compound	system	functional	remark	result
Ru(hfac)2(CO)2 adsorbed on Ru(0001)	hfac: hexafluoroacetylacetonate	detailed balance with unit sticking on optB88-vdW//rev-vdW-DF2	the same calculation in rev-vdW-DF2 missed its lab check on binding energies	log10 of the desorption rate constant in s⁻¹ (200 °C) -16.6; log10 of the desorption rate constant in s⁻¹ (300 °C) -10.0; log10 of the desorption rate constant in s⁻¹ (400 °C) -5.4
Mg-substituted polar orthorhombic Hf₀.₅Zr₀.₅O₂ with Mg on 3.12% of cation sites and 1.56% of the O sites vacant to compensate it	εxx = εyy = 0% referred to the polar phase's (001) plane, this phase's own lowest-energy orientation, one SQS realization, Zr₁₆Hf₁₅MgO₆₃	r2SCAN+rVV10	-	effective coordination number of O 3.4; mean bond length of O 2.134 Å
an isolated pair of neutral He and B atoms	lowest electronic state found, relative to the separate atoms	scalar-relativistic PBE0	not checked against measurements	interaction energy (2 Å apart) 0.221 eV; interaction energy (2.2 Å apart) 0.112 eV; interaction energy (2.4 Å apart) 0.052 eV; interaction energy (2.6 Å apart) 0.021 eV
CF₃ on the TiN(111) surface passivated by a complete layer of NH where the next N layer would be	molecular adsorption, coverage 1.08 nm⁻²	r2SCAN+rVV10	an idealized termination; a bond of the surface opens	shortest bond from adsorbate C to surface N 1.35 Å; shortest hydrogen bond (N-H···F, from the surface's H to the acceptor) 2.03 Å; largest change in C-F bond length on adsorption 0.074 Å
gaseous SiEt(OMe)3⁺	doublet, cation of: ethyltrimethoxysilane	ωB97X-D3(BJ)	-	Hirshfeld charge on the Si atom 0.63 e; Hirshfeld charge on the ethyl ligand 0.37 e; Hirshfeld charge on each methoxo ligand 0.00 e; Hirshfeld spin population on the Si atom 0.13; Hirshfeld spin population on the ethyl ligand 0.67; Hirshfeld spin population on each methoxo ligand 0.07
regular O atom near the interface of amorphous Al2O3 on β-Ga2O3(-201)	3.4 Å into the amorphous Al2O3 from interface 1, total charge +1, reaction: O-H → H on another O, sought towards the channel's middle	DFT-HSE06	one path at one site in one model; not checked against measurements	reverse barrier 0.07 eV
initially unpassivated aluminum (110) surface with iodine adsorbed to an areal density of 8.9 atoms/nm²	lateral cell area of 0.90 nm²	r2SCAN+rVV10	a rebuilt layer, which a real surface needn't reach; from a provisional projection	mean ICOHP of the intact back bonds to Al before the modification (surface Al bonded to 1 I of the added atoms) -2.19 eV; mean ICOHP of the intact back bonds to Al after the modification (surface Al bonded to 1 I of the added atoms) -2.16 eV
GaF₃(011̄2) surface at a six-coordinate site	reaction Ga* + F* + CH4(g) → Ga(CH3)* + HF(g) at a top Ga atom (originally bonded to 6 F), lateral cell area of 2.01 nm²	ωB97M-V//r2SCAN+rVV10	not checked against measurements; a state may be metastable	reaction energy of the ligand's uptake 0.78 eV
hydrogen-covered germanium (111) surface	reaction Si2H6(g) + H* → SiH3* + SiH4(g) (exchange with a surface group; the molecule's Si atom gives one of its own H atoms to the leaving group, and takes the surface's) at a surface Ge atom, 1.25 nm² slab cell	r2SCAN+rVV10	not checked against measurements	adsorption energy before reaction (negative if bound) -0.19 eV; reaction energy (from the separated reactants to the separated products) -0.42 eV; reaction energy (from the separated reactants to the adsorbed products, before desorption) -0.56 eV; desorption energy of the gaseous product 0.14 eV
anatase-type TiO₂ containing 1 oxygen vacancy and 1 Ti-site Ca for every 8 formula units	energetically most favorable arrangement found, no external stress, Cm space group, axes of the anatase parent cell with a ≤ b	DFT (LDA)	not checked against measurements; the anatase cell is probably only metastable; the cell is polar, so this may be a frozen ferroelectric's response; includes local shifts around the defects	ionic polarization from formal charges 3.8 μC/cm²
β-phase Si₃N₄(0001) with 6.0 NH₂ and 6.0 NH per square nanometre and GaCl₃ adsorbed on it	molecular adsorption, coverage 0.67 nm⁻²	r2SCAN+rVV10	not checked against measurements; counts from the monomer, though the vapour can be largely dimers	adsorption energy (negative if bound) -2.10 eV
gas-phase reaction MoOCl → MoCl + O	-	a collision-limit estimate on ωB97M-V//PBE0-D3(BJ) with Lindemann falloff	not checked against measurements	log10 of an upper bound on the rate constant in s⁻¹ (300 °C, in 100 Pa of N2) -43.4
pair of neutral Ge and Hg atoms in vacuum	collision: head-on, energy: CM frame, electronic state: lowest found	scalar-relativistic Hartree-Fock	not checked against measurements	distance of closest approach (at 1 eV) 2.223 Å; distance of closest approach (at 3 eV) 1.988 Å; distance of closest approach (at 10 eV) 1.706 Å; distance of closest approach (at 30 eV) 1.445 Å; distance of closest approach (at 100 eV) 1.169 Å; distance of closest approach (at 300 eV) 0.929 Å
Se-substitutional As in freestanding ML 1T-ZrSe₂	-	DFT-HSE06	-	most stable charge with Fermi level in mid gap -1 e; highest stable charge 1 e; lowest stable charge -1 e
breakdown of Al(CH₃)₂ already adsorbed on Al/Rh-terminated RhAl(110) into Al(CH₃)* and CH₃*	-	rev-vdW-DF2	this method missed its lab check	activation barrier from the adsorbed reactant 0.25 eV
Cl loss from Ta(NH)Cl* to give Ta(NH)* and Cl* on the N-terminated (101̄1) facet of epsilon-TaN	-	rev-vdW-DF2	-	Ta-Cl distance in the transition state (breaking bond) 3.19 Å; magnitude of the transition state's imaginary frequency (rigid slab) 94 cm-1; net Bader charge on the adsorbate in the transition state -0.79 e; zero-point correction to the forward barrier -0.02 eV
Si(100) 2×1 with both atoms of every dimer bearing one H	etch step (*Si)2(*SiH)GeF + HF(g) → (*Si)2GeF2 + *SiH2 (HF breaking the Ge-Si dimer bond; Ge in place of the reacting Si atom), lateral cell area of 1.18 nm²	transition-state theory on ωB97M-V//r2SCAN+rVV10 with a CCSD(T) cluster correction	r2SCAN+rVV10 missed its lab check on barriers	log10 of the rate of crossing the barrier in s⁻¹ (from the gas at 1 Torr, per free site, 25 °C) -20.5; log10 of the rate of crossing the barrier in s⁻¹ (from the gas at 1 Torr, per free site, 250 °C) -10.3; log10 of the rate of crossing the barrier in s⁻¹ (from the gas at 1 Torr, per free site, 600 °C) -4.8; log10 of the rate constant of crossing the barrier in s⁻¹ (from the adsorbed state, 25 °C) -17.2; log10 of the rate constant of crossing the barrier in s⁻¹ (from the adsorbed state, 250 °C) -4.4; log10 of the rate constant of crossing the barrier in s⁻¹ (from the adsorbed state, 600 °C) 2.5
reaction SiH₃CH₂CHCH₂* → CH₂CHCH₂* + SiH₃* on Si-terminated PtSi(011) (axes b < a < c)	-	optB88-vdW//rev-vdW-DF2	the same calculation in rev-vdW-DF2 missed its lab check	activation barrier from the adsorbed reactant 1.03 eV; energy of the transition state relative to the gas-phase reactant -0.68 eV
atomic O adsorbed on Ni/Si-terminated NiSi(111) precovered with 10.4 O per nm²	simulation cell of 1.16 nm² in the surface plane	optB88-vdW//rev-vdW-DF2	the same calculation in rev-vdW-DF2 missed its lab check on clean surfaces; the surface itself rearranges; the layer rearranges into a lower form than its reference; the layer has a lower arrangement that the search missed; the search may have missed a lower arrangement of the layer; may include a further rebuilding of the surface	formation energy (against H2O(g) and H2(g)) -1.70 eV; change in adsorption energy from the clean surface (positive if weaker) -0.31 eV
an isolated pair of neutral Ga and Pt atoms	lowest electronic state found, classical scattering by the repulsive part of the potential, by centre-of-mass energy	scalar-relativistic CCSD(T)	not checked against measurements	momentum-transfer cross section (at 100 eV) 4.60 Å²
rhombohedral molybdenum disulfide	sulfur-site chlorine (Cl_S), Wyckoff 3a site, 3-fold coordinated by Mo, mean neighbour distance 2.40 Å	DFT-HSE06	-	distance from the Cl atom to its nearest neighbour, Mo (charge 0) 2.46 Å; displacement of the Cl atom from the lattice site (charge 0) 0.18 Å; distance from the Cl atom to its nearest neighbour, Mo (charge -1) 2.56 Å; displacement of the Cl atom from the lattice site (charge -1) 0.16 Å
singly coordinated O bonded to one Hf near the a-HfO₂/monolayer MoS₂ interface	d_int = 2.0 Å (in a-HfO₂, from interface #1)	TASK	one site in one model; the same calculation in HSE06 missed its lab check	transition level above valence band of monolayer MoS2 (+1/-1) 0.38 eV
oxygen atom at a regular site near the amorphous HfO₂/amorphous In₂O₃ interface	5.4 Å into the amorphous HfO2 from interface 1, total charge +1, reaction: O-H → H on another O, sought towards the channel's middle	DFT-HSE06	one path at one site in one model; not checked against measurements	forward barrier 0.45 eV; reverse barrier 0.80 eV; reaction energy (final less initial state) -0.36 eV
amorphous SiO₂ surface bearing 4.1 OH groups per nm²	reaction C2H2N3* + H* → triazole at a full inhibitor layer of 1,2,4-triazole (bound by triazole + OH* → C2H2N3* + H2O; 3.4 per nm²), lateral cell area: 1.45 nm²	r2SCAN+rVV10	one patch of a glass that a learned potential made; the slab has a lower form	length of the new O-Si bond in the product 1.67 Å